Calculated properties

Compound & Case & Theory & Remark & Result \\
\hline
near-interface N dangling bond with three Ga back bonds for Si$_3$N$_4$ on polar-oriented GaN & N-face GaN(000-1)/Si$_3$N$_4$, interface no. 2, 1.1 Å on the GaN side & HISS & one site in one model; the same calculation in HSE06 failed its lab check on Si and SiC & ε(0/-1) − E$_{VBM}$, GaN 1.87 eV \\
N_O near the SiO$_2$/GaN polar-face interfaces & 2.0 Å on the SiO$_2$ side of interface 2 (N-face GaN(000-1)/a-SiO$_2$), 1 Ga + 1 Si coordinated site & HISS & one site in one model; the same calculation in HSE06 missed its lab check & ε(+2/+1) − E$_{VBM}$, GaN 1.03 eV; ε(+1/0) − E$_{VBM}$, GaN 1.65 eV; ε(0/-1) − E$_{VBM}$, GaN 2.28 eV \\
V_Al near the Al$_{0.5}$Ga$_{0.5}$N/GaN(0001) interface, with the Al$_{0.5}$Ga$_{0.5}$N pseudomorphic & 1.6 Å from interface 1 toward the Al$_{0.5}$Ga$_{0.5}$N interior, Ga-face ((0001)) GaN abutting Al$_{0.5}$Ga$_{0.5}$N, 4 N neighbour shell & TASK & one site in one model; a metastable level in HSE06; a broken-symmetry spin state; the same calculation in HSE06 missed its lab check & ε(+1/0) − E$_{VBM}$, GaN 0.01 eV \\
an N dangling bond (backed by three Ga) with added F near the interface of Al2SiO5 on GaN(0001) & 1.2 Å into the GaN from interface 2, the N face, (000-1), of GaN against Al2SiO5 & HISS & one site in one model; a lower structure may be missing; the passivant doesn't stay bonded at the defect; the defect moves or rebonds away from this site; its depth differs with its charge; the same calculation in HSE06 missed its lab check & ε(0/-1) − E$_{VBM}$, GaN 0.98 eV; ε(-1/-2) − E$_{VBM}$, GaN 2.63 eV \\